Crystal & Symmetry & Case & Method & Remark & Result \\
\hline
intermetallic Ru$_2$AgCu$_5$ & No. 156 & ε = +3% along [0001], all other strain components zero & LAK & - & D(E) averaged from about 0.2 eV below to about 0.2 eV above E$_F$ 0.737 states/eV per atom; strain energy 6.731 meV/atom; longitudinal stress in uniaxial tension (+) or compression (−) 6.035 GPa \\
intermetallic Ti$_4$NiAg & No. 123 & under biaxial strain of +2% in the (110) plane & HSEsol & - & D(E) averaged from about 0.2 eV below to about 0.2 eV above E$_F$ 0.512 states/eV per atom; strain energy 6.529 meV/atom; mean biaxial stress (tension positive) 3.391 GPa \\
Co$_2$ZrSi$_2$ (cobalt zirconium silicide) & No. 139 & - & MS1 & - & D(E) averaged from about 0.2 eV below to about 0.2 eV above E$_F$ 0.386 states/eV per atom \\
PtNi7 & P-6m2 & - & DFT-HSE06 & doubtful: the cell isn't fully relaxed & D(E) averaged from about 0.2 eV below to about 0.2 eV above E$_F$ 0.269 states/eV per atom; degree of spin polarisation around E$_F$ -20.90 %; largest local spin magnetic moment μ$_{spin}$ 1.007 Bohr magnetons \\